DFT results

At the DFT-LDA level, orthorhombic MoAg₃ (Pmmm) (remark: doubtful) shows an avg. Fermi velocity vF of 3.348 10⁵ m/s.

At the WC level, cubic IrAu₃ (Pm3̄m) (constrained to the IrPd₃ lattice) shows an avg. Fermi velocity vF of 4.401 10⁵ m/s.

At the r²SCAN+rVV10 level, Ag2CuIn (I4/mmm) (remark: doubtful) shows an avg. Fermi velocity vF of 12.30 10⁵ m/s.

At the SCAN+rVV10 level, hexagonal NiS (remark: doubtful) shows an avg. Fermi velocity vF of 3.441 10⁵ m/s.

According to DFT (r2SCAN), orthorhombic Pt₂InZn (Pmmm) (remark: doubtful) has an avg. Fermi velocity vF of 8.787 10⁵ m/s.

At the optB88-vdW level, orthorhombic TiCuZnCd (Pmmm) (remark: doubtful) shows an avg. Fermi velocity vF of 2.979 10⁵ m/s.

According to DFT (PBEsol), cubic AuSnBi (F4̄3m) has an avg. Fermi velocity vF of 7.636 10⁵ m/s.

According to DFT (PBEsol), cubic TiTaNbRh (F4̄3m) (constrained to the TiTaMoRh lattice) (remark: doubtful) has an avg. Fermi velocity vF of 3.197 10⁵ m/s.

At the DFT-LDA level, hexagonal TiS (P6₃/mmc) (biaxially strained by -2.4% in the (101̄0) plane) shows an avg. Fermi velocity vF of 2.961 10⁵ m/s, a strain energy per atom of 15.95 meV/atom and a direction-averaged in-plane stress σip (positive for tension) of -7.793 GPa.

At the r²SCAN+rVV10 level, Sc2RuNi (P4/mmm) (at 5 GPa) (remark: doubtful) shows an avg. Fermi velocity vF of 4.193 10⁵ m/s.

According to DFT (r2SCAN), CsCl-type MnPd (biaxially strained by +2% in the (110) plane) (remark: not the ground state; doubtful) has an avg. Fermi velocity vF of 5.609 10⁵ m/s and a strain energy per atom of 5.236 meV/atom.

According to DFT (r2SCAN), tetragonal Au₂AgAl (P4/mmm) (remark: doubtful) has an avg. Fermi velocity vF of 10.19 10⁵ m/s.

According to hybrid DFT (HSE06), cubic ordered Ba₀.₇₅Ca₀.₂₅ (Fm3̄m) (remark: doubtful) has an avg. Fermi velocity vF of 2.485 10⁵ m/s.

According to hybrid DFT (HSE06), hcp Cd (remark: doubtful) has an avg. Fermi velocity vF of 13.41 10⁵ m/s.

According to WC, tetragonal Hf₂VAu (P4/mmm) has an avg. Fermi velocity vF of 3.172 10⁵ m/s.

According to MS0, TaNb2Al (P4/mmm) (remark: doubtful) has an avg. Fermi velocity vF of 3.268 10⁵ m/s.

At the DFT (PBEsol) level, monoclinic In₂AgZn (Pm) (remark: doubtful) shows an avg. Fermi velocity vF of 11.32 10⁵ m/s.

According to DFT (PBEsol), TaZn3 (P4/mmm) (remark: doubtful) has an avg. Fermi velocity vF of 6.379 10⁵ m/s.

According to HSE03, orthorhombic MoAu (Pmmn) (constrained to the TaAu lattice) (remark: doubtful) has an avg. Fermi velocity vF of 4.207 10⁵ m/s.

According to hybrid DFT (HSE06), alpha-Ta₂C (biaxially strained by -0.8% in the (112̄0) plane) (remark: doubtful) has an avg. Fermi velocity vF of 4.844 10⁵ m/s.

According to SOGGA, tetragonal ordered AuCd₀.₅Zn₀.₅ (P4/mmm) (remark: doubtful) has an avg. Fermi velocity vF of 12.37 10⁵ m/s.

According to rVV10, tetragonal ScIn₂Al (P4/mmm) (constrained to the YIn₂Al lattice) (remark: doubtful) has an avg. Fermi velocity vF of 5.761 10⁵ m/s.

At the BEEF-vdW level, L12 Pt₃Pd (remark: doubtful) shows an avg. Fermi velocity vF of 2.636 10⁵ m/s.

According to DFT-LDA, NiAs-type ScTe (P63/mmc) (+2% uniaxial strain along [1-100]) (remark: doubtful) has an avg. Fermi velocity vF of 3.064 10⁵ m/s.